First-principles data

Task: estimate the r2SCAN+rVV10 result for Li2PaScTe4 (P2/m).
Answer: density of states at the Fermi level 0.33 per eV per atom

Q: What does r²SCAN give for CaPdPtSr (Amm2)?
A: The density of states at the Fermi level is 0.19 per eV per atom.

Task: estimate the r²SCAN result for YAuGa (P63/mmc).
Answer: density of states at the Fermi level 0.40 per eV per atom

Q: What does r2SCAN+rVV10 give for Ba2GePt (R3m)?
A: The density of states at the Fermi level is 0.59 per eV per atom.

Q: What does r²SCAN give for Mg4Pd2Sr (P42/mnm)?
A: The density of states at the Fermi level is 0.46 per eV per atom.

Task: estimate the r²SCAN result for Y2RuIn8 (P4/mmm).
Answer: density of states at the Fermi level 0.34 per eV per atom

Q: What does r2SCAN+rVV10 give for RbSSeU (R3m)?
A: The density of states at the Fermi level is 0.10 per eV per atom.

Task: estimate the r²SCAN result for GaZn3 (P21/m).
Answer: density of states at the Fermi level 0.24 per eV per atom

Task: estimate the r2SCAN+U result for Ba4O12PuRu3 (R-3m).
Answer: density of states at the Fermi level 0.14 per eV per atom

Task: estimate the r²SCAN result for Al11Mg (P6/mmm).
Answer: density of states at the Fermi level 0.40 per eV per atom

Task: estimate the r²SCAN result for L10 AuFe.
Answer: density of states at the Fermi level 0.53 per eV per atom

Q: What does r²SCAN give for Ir2Mg2Sr (I4/mmm)?
A: The density of states at the Fermi level is 0.17 per eV per atom.

Q: What does r²SCAN give for Ca2IrNi3 (R-3m)?
A: The density of states at the Fermi level is 0.52 per eV per atom.

Q: What does r2SCAN+U give for LaCu3Mn4O12 (Im-3)?
A: The density of states at the Fermi level is 0.15 per eV per atom.

Task: estimate the r²SCAN result for CP2Se3Y6 (C2/m).
Answer: density of states at the Fermi level 0.30 per eV per atom

Task: estimate the r²SCAN result for Ca3MoN3 (P63/m).
Answer: density of states at the Fermi level 0.30 per eV per atom

Q: What does r²SCAN give for Co3Ga2Y (P-62m)?
A: The density of states at the Fermi level is 0.57 per eV per atom.

Q: What does r²SCAN give for CaNb4O8 (Cm)?
A: The density of states at the Fermi level is 0.23 per eV per atom.

Task: estimate the r²SCAN result for Al3Ca2Zn (Cm).
Answer: density of states at the Fermi level 0.37 per eV per atom

Task: estimate the r²SCAN result for CuHf4Ir (P4/mmm).
Answer: density of states at the Fermi level 0.47 per eV per atom

Q: What does r²SCAN give for Ga3Pd2RhZn3 (P-62m)?
A: The density of states at the Fermi level is 0.44 per eV per atom.

Task: estimate the r2SCAN+rVV10 result for AuSb3 (R-3m).
Answer: density of states at the Fermi level 0.45 per eV per atom

Q: What does r²SCAN give for Co5GaAl4 (P4/mmm)?
A: The density of states at the Fermi level is 0.20 per eV per atom.

Task: estimate the r2SCAN+rVV10 result for AgNbS4Ta (P3m1).
Answer: density of states at the Fermi level 0.36 per eV per atom